Sc4Co3B4 [P6/mmm] was studied in r²SCAN (remark: the magnetic order is undecided), where its magnetic moment per atom equals 0.00 μB/atom.
Mg2(SO4)S [I4_1/amd] was studied in r2SCAN+rVV10, where its magnetic moment per atom equals 0.00 μB/atom.
Within r²SCAN, SrNb [P4/nmm] is found to have a magnetic moment per atom of 0.00 μB/atom.
PtAl4Ge5 [P-1] was studied in r²SCAN, where its magnetic moment per atom equals 0.00 μB/atom.
LiNbCrB6 [P63/mmc] was studied in r²SCAN, where its magnetic moment per atom equals 0.00 μB/atom.
Within r2SCAN+U, TiNb2O5 [R-3] (remark: the magnetic order is undecided) is found to have a magnetic moment per atom of 0.03 μB/atom.
Within r2SCAN+rVV10, Sn3NbTe5 [P3] is found to have a magnetic moment per atom of 0.00 μB/atom.
Within r²SCAN, MgCdSi [F-43m] is found to have a magnetic moment per atom of 0.00 μB/atom.
Within r²SCAN, LaAu2InO4 [P-3c1] is found to have a magnetic moment per atom of 0.00 μB/atom.
SnCF8 [P-421m] was studied in r2SCAN+rVV10, where its magnetic moment per atom equals 0.00 μB/atom.
Within HSE, NaYbScS3 [C2/m] is found to have a magnetic moment per atom of 0.00 μB/atom.
RhNbF8 [P-1] was studied in r2SCAN+rVV10, where its magnetic moment per atom equals 0.00 μB/atom.
Within r2SCAN+rVV10, MnFeSe2I [P2_1/m] is found to have a magnetic moment per atom of 0.00 μB/atom.
Within r²SCAN, LaSc2N3 [C2/m] is found to have a magnetic moment per atom of 0.00 μB/atom.
Within HSE06+D3, Bi2CuInO6 [P-1] is found to have a magnetic moment per atom of 0.00 μB/atom.
In2SiTe5 [Imm2] was studied in r2SCAN+rVV10, where its magnetic moment per atom equals 0.00 μB/atom.
Li2V3O5 [P4_1] was studied in r2SCAN+U, where its magnetic moment per atom equals 0.00 μB/atom.
Y3MgSn2 [Pmc2_1] was studied in r²SCAN (remark: the magnetic order is undecided), where its magnetic moment per atom equals 0.22 μB/atom.
Within r2SCAN+rVV10, YC [I-42d] is found to have a magnetic moment per atom of 0.00 μB/atom.
Within r2SCAN+rVV10, Ga2TiS5 [P-1] is found to have a magnetic moment per atom of 0.00 μB/atom.
L12 TiZn3 [Pm-3m] was studied in r²SCAN, where its magnetic moment per atom equals 0.00 μB/atom.
copper(II) metasilicate [P2_1/m] was studied in r2SCAN+U, where its magnetic moment per atom equals 0.00 μB/atom.
Within r²SCAN, TlYbZnCl7 [P-1] (remark: the magnetic order is undecided) is found to have a magnetic moment per atom of 0.00 μB/atom.
Cu5GaO4 [P2_1/c] was studied in r²SCAN, where its magnetic moment per atom equals 0.00 μB/atom.
Within r²SCAN, Rh(BF4)F2 [C2/m] is found to have a magnetic moment per atom of 0.00 μB/atom.
Within r²SCAN, CrFe7Be15Si [R3m] is found to have a magnetic moment per atom of 0.70 μB/atom.
Within r²SCAN, BaC3P3O9NH10 [P-1] is found to have a magnetic moment per atom of 0.00 μB/atom.
Within r2SCAN+U+rVV10, iron orthotantalate [P2/c] is found to have a magnetic moment per atom of 0.00 μB/atom.
FeCoGe2 [Pm-3m] was studied in r²SCAN, where its magnetic moment per atom equals 0.30 μB/atom.
In2Ga3N5 [P3m1] was studied in r²SCAN, where its magnetic moment per atom equals 0.00 μB/atom.
Pt3Ge5 [C2/m] was studied in r²SCAN, where its magnetic moment per atom equals 0.00 μB/atom.
ScGeSeF5 [Imma] was studied in r2SCAN+rVV10, where its magnetic moment per atom equals 0.00 μB/atom.